First-principles data

Within HSE06, a neutral I vacancy (next to 1 Cs, 3 In and 2 K) in CsKIn2I4 (P2/m) (32-atom cell) is found to have a calculated widest gap near the Fermi level of 1.661 eV, a calculated gap between filled and empty levels of 0.970 eV, a net spin moment of the cell of 1 μB and a largest spin moment on one atom of 0.160 μB.
Within r2SCAN+rVV10, Nb$_6$Mn$_3$O$_{11}$ (P-3m1) (remark: not the ground state) is found to have a calculated widest gap near the Fermi level of 0.315 eV and a calculated gap between filled and empty levels of 0.315 eV.
Within r2SCAN, a (010)-oriented RuAgO$_4$ surface (P-1) (14.4-Å-thick slab) is found to have a mean distance to the nearest neighbour of 1.807 Å, a distance between the film's outermost nuclei of 13.52 Å and a shortest distance between two atoms of 1.397 Å.
Within PBEsol, a neutral Si interstitial in Sn2Si9C (P3m1) (36-atom cell, from the pure elements) is found to have a formation energy of 1.80 eV.
Within r2SCAN, the (11-20) surface of HfPo (P63/mmc) (9.3 Å film) is found to have a density of states within about 0.4 eV of the Fermi level of 0.559 states/eV per atom.
Zr$_{12}$Fe$_6$Al$_{17}$Ni (C2) was studied in PBEsol (remark: not the ground state; doubtful: the cells may be in different spin or electronic states, so their differences needn't come from the stated change), where its spin polarisation near the Fermi level equals 0.53 % and its largest spin moment on one atom equals 0.970 μB.
Within PET-OMAD-S (machine-learned potential), a (110)-oriented Ru$_2$AlSi surface (P4/mmm) (8.3-Å-thick slab) is found to have a surface energy of 2.25 J/m2.
a (010)-oriented Ag$_2$TlAsS$_4$ surface (I222) (10.2-Å-thick slab) was studied in HISS, where its calculated band gap equals 2.44 eV.
Within r2SCAN, a slab cut parallel to the (001) plane of Au$_4$Ag$_3$In$_2$ (~8 Å thick, indexed on the ordered crystal's axes, outermost Ag replaced by Ni) is found to have a work function of 4.35 eV.
Within r2SCAN, the (010) surface of Mg5Rh6Bi (Cmmm) (6.6 Å film) is found to have a surface energy of 1.80 J/m2.
A neutral Si-on-Ge antisite (site 1 of 2) in GeSi3C3Sn (P3m1) (48-atom cell) was studied in HSE12s, where its density of states within about 0.4 eV of the Fermi level equals 0.097 states/eV per atom.
The $\mathrm{V_{Fe}}^{0}$ defect (site 2 of 3) in Fe$_{14}$CoPt (Pm-3m) (simulation box of 32 atoms) was studied in r2SCAN, where its largest shift of a host atom equals 0.100 Å.
a (001)-oriented Mg$_3$Pd$_3$Ga$_2$ surface (Cmcm) (13.1-Å-thick slab) was studied in HSE12s (remark: doubtful: it includes the strain energy of another functional's geometry), where its surface energy equals 0.97 J/m2.
A neutral Cu vacancy in a sheet of Cu2MoCl6 (36-atom cell) was studied in r2SCAN (remark: doubtful), where its work function equals 6.17 eV.
The (100) surface of CsGeTaS5 (P-1) (13.2 Å film) was studied in r2SCAN, where its electron affinity equals 3.79 eV.
Within HSE06+D3(BJ), an isolated sheet of NpSe$_3$ (P2$_1$/m) (layer count 2) is found to have a largest spin moment on one atom of 3.094 μB.